First-principles data

Calculations on tetragonal CaPd4Te2 (space group P42/mnm) with r2SCAN yield a shear elastic modulus of 32 GPa and a Young's modulus of elasticity of 87 GPa. Calculations on C4N6 (space group Cmce) with r2SCAN+rVV10 yield a shear elastic modulus of 6 GPa and a Young's modulus of elasticity of 16 GPa. Calculations on cubic Sr3Sb4O12 (space group Im-3m) with r2SCAN yield a shear elastic modulus of 81 GPa and a Young's modulus of elasticity of 208 GPa. With r2SCAN, we obtain for rhombohedral Ti5Al2CN2 (space group R3m) a shear elastic modulus of 137 GPa and a Young's modulus of elasticity of 326 GPa. Calculations on monoclinic FeCo4Ga (space group C2/m) with r2SCAN yield a shear elastic modulus of 86 GPa and a Young's modulus of elasticity of 222 GPa. With r2SCAN, we obtain for PbSiO4 (space group P3121) a shear elastic modulus of 10 GPa and a Young's modulus of elasticity of 26 GPa. Calculations on rhombohedral Bi2Ge3Te6 (space group R3m) with r2SCAN+rVV10 yield a shear elastic modulus of 21 GPa and a Young's modulus of elasticity of 52 GPa. With r2SCAN, we obtain for trigonal CaBi2O6 (space group P-31m) a shear elastic modulus of 43 GPa and a Young's modulus of elasticity of 112 GPa. With r2SCAN, we obtain for monoclinic ZrV3O9 (space group C2/c) a shear elastic modulus of 25 GPa and a Young's modulus of elasticity of 62 GPa. Calculations on triclinic Na4SnO4 (space group P-1) with r2SCAN yield a shear elastic modulus of 27 GPa and a Young's modulus of elasticity of 68 GPa. Calculations on orthorhombic ordered MgSe0.75S0.25 (space group Pmm2) with r2SCAN+rVV10 yield a shear elastic modulus of 18 GPa and a Young's modulus of elasticity of 49 GPa. With r2SCAN, we obtain for Fe3GeTe2 (space group P63/mmc) a shear elastic modulus of 17 GPa and a Young's modulus of elasticity of 44 GPa. With r2SCAN+rVV10, we obtain for trigonal Ge2Sb2S5 (space group P-3m1) a shear elastic modulus of 19 GPa and a Young's modulus of elasticity of 46 GPa. With r2SCAN, we obtain for orthorhombic Zn2SiTe4 (space group Pnma) a shear elastic modulus of 18 GPa and a Young's modulus of elasticity of 44 GPa. With r2SCAN, we obtain for hexagonal ScFe3Si2 (space group P6/mmm) a shear elastic modulus of 105 GPa and a Young's modulus of elasticity of 256 GPa. With r2SCAN+rVV10, we obtain for tetragonal La2O (space group P4/mmm) a shear elastic modulus of 32 GPa and a Young's modulus of elasticity of 84 GPa. With r2SCAN, we obtain for rhombohedral Zr2CS (space group R-3m) a shear elastic modulus of 102 GPa and a Young's modulus of elasticity of 253 GPa. Calculations on rhombohedral CeHf3N4 (space group R-3m) with r2SCAN yield a shear elastic modulus of 162 GPa and a Young's modulus of elasticity of 397 GPa. Calculations on orthorhombic KCdScTe3 (space group Cmcm) with r2SCAN+rVV10 yield a shear elastic modulus of 14 GPa and a Young's modulus of elasticity of 36 GPa. With r2SCAN, we obtain for CdFeO4 (space group P2/c) a shear elastic modulus of 34 GPa and a Young's modulus of elasticity of 94 GPa. Calculations on rhombohedral Pb2EuI6 (space group R-3m) with r2SCAN+rVV10 yield a shear elastic modulus of 7 GPa and a Young's modulus of elasticity of 18 GPa. Calculations on tetragonal In2GeTe (space group I-42d) with r2SCAN yield a shear elastic modulus of 21 GPa and a Young's modulus of elasticity of 54 GPa. With r2SCAN, we obtain for tetragonal ordered Mg0.5Cd0.5GeP2 (space group I-4) a shear elastic modulus of 37 GPa and a Young's modulus of elasticity of 95 GPa. With r2SCAN+rVV10, we obtain for orthorhombic ordered Mg0.5Cd0.25Zn0.25S (space group Pmn21) a shear elastic modulus of 22 GPa and a Young's modulus of elasticity of 58 GPa. Calculations on rock-salt SnAs with PBEsol yield a shear elastic modulus of 40 GPa and a Young's modulus of elasticity of 101 GPa. Calculations on Na3B7O12 (space group P-1) with r2SCAN yield a shear elastic modulus of 28 GPa and a Young's modulus of elasticity of 68 GPa. Calculations on monoclinic Bi3Sb2Te2 (space group C2/m) with r2SCAN+rVV10 yield a shear elastic modulus of 14 GPa and a Young's modulus of elasticity of 36 GPa. With r2SCAN, we obtain for Tm2MgGe2 (space group P4/mbm) a shear elastic modulus of 66 GPa and a Young's modulus of elasticity of 156 GPa. With r2SCAN+rVV10, we obtain for orthorhombic NaSn3Se4 (space group Cmmm) a shear elastic modulus of 25 GPa and a Young's modulus of elasticity of 64 GPa. Calculations on triclinic CsSb2S4 (space group P-1) with r2SCAN+rVV10 yield a shear elastic modulus of 13 GPa and a Young's modulus of elasticity of 32 GPa. With r2SCAN+rVV10, we obtain for K2Zn(NH2)4 (space group P-1) a shear elastic modulus of 7 GPa and a Young's modulus of elasticity of 18 GPa. Calculations on Zr4AlSnC2 (space group P-6m2) with r2SCAN yield a shear elastic modulus of 95 GPa and a Young's modulus of elasticity of 231 GPa.